Calculated properties

- Zr₂Co₂NiIr [#12]: MGGAC density of states within about 0.2 eV of the Fermi level 1.156 states/eV per atom
- YAuAgAl [F-43m]: HSE06 density of states within about 0.2 eV of the Fermi level 0.310 states/eV per atom, mean Fermi velocity 8.147 10⁵ m/s
- LiO [#131]: HSE06 density of states within about 0.2 eV of the Fermi level 0.135 states/eV per atom
- Co₃NiMn₄ [#229]: HSE06 density of states within about 0.2 eV of the Fermi level 0.719 states/eV per atom, spin polarisation near the Fermi level -68.19 %, largest spin moment on one atom 3.789 μB
- AgGaSe₂ [#31]: HSE06 density of states within about 0.2 eV of the Fermi level 0.016 states/eV per atom
- Ba₃CoO₆ [#12]: r2SCAN density of states within about 0.2 eV of the Fermi level 0.391 states/eV per atom, spin polarisation near the Fermi level -99.80 %
- CaO₄ [#10]: r2SCAN+D3(BJ) density of states within about 0.2 eV of the Fermi level 0.869 states/eV per atom, shear modulus (Hill average) 22.61 GPa, Young's modulus (Hill average) 59.06 GPa, Poisson's ratio (Hill average) 0.306, longitudinal speed of sound in a polycrystal 5.408 km/s, transverse speed of sound in a polycrystal 2.859 km/s
- Mg₄Pd₂SnGe [#187]: HSE06 density of states within about 0.2 eV of the Fermi level 0.204 states/eV per atom
- TiNbGe [#25]: HISS density of states within about 0.2 eV of the Fermi level 0.384 states/eV per atom
- Ni₄N [#221], (001) in-plane biaxial strain of +2.4%, no out-of-plane cell relaxation: r2SCAN (remark: doubtful: the cells may be in different spin or electronic states, so their differences needn't come from the stated change) density of states within about 0.2 eV of the Fermi level 1.123 states/eV per atom, spin polarisation near the Fermi level -69.80 %, largest spin moment on one atom 1.055 μB, energy relative to the unstrained cell 3.935 meV/atom, mean in-plane stress, positive in tension 8.912 GPa
- V₂GaC [#166]: LAK density of states within about 0.2 eV of the Fermi level 0.658 states/eV per atom, mean Fermi velocity 3.105 10⁵ m/s, energy relative to the R3m structure 68.65 meV/atom
- RuNiCuAl3 [P4mm]: optB88-vdW density of states within about 0.2 eV of the Fermi level 0.384 states/eV per atom
- MgNbSb [#129]: MS-B86bl density of states within about 0.2 eV of the Fermi level 0.711 states/eV per atom
- Ti₃Te [#63]: OFR2 density of states within about 0.2 eV of the Fermi level 0.884 states/eV per atom
- BaPt₂Al₂ [#139]: r2SCAN density of states within about 0.2 eV of the Fermi level 0.418 states/eV per atom, Drude plasma energy (mean over directions) 5.079 eV, Drude plasma energy (in the basal plane) 5.777 eV, Drude plasma energy (along c) 3.260 eV, resistivity times mean free path, ρλ (mean over directions) 14.16 10⁻¹⁶ Ω m², resistivity times mean free path, ρλ (in the basal plane) 11.02 10⁻¹⁶ Ω m²
- In3SbP3As [Amm2], on the lattice of In3GaP3As: HISS+SOC density of states within about 0.2 eV of the Fermi level 0.242 states/eV per atom